First-principles data

- Hf$_4$NbMoC$_6$ in C2/m: HISS electronic DOS in a window of about ±0.4 eV centered on the Fermi energy 0.191 states/eV per atom
- BaCrNiAs$_2$ in I-4m2, under biaxial strain of +1.2% in the (100) plane: DFT-r2SCAN (remark: doubtful) wavenumber of the lowest-lying optical phonon at the Brillouin zone centre (negative if imaginary) 78.61 cm-1
- BaSr$_2$Al$_4$O$_9$ in R-3m: DFT-r2SCAN ε$_s$ 15.3
- Li2GaRhO4 in P2/m: DFT-PBEsol wavenumber of the lowest-lying optical phonon at the Brillouin zone centre (negative if imaginary) 163.8 cm-1, ε$_∞$ (isotropic average) 5.153, n$_{avg}$ (long-wavelength limit, mean over directions) 2.270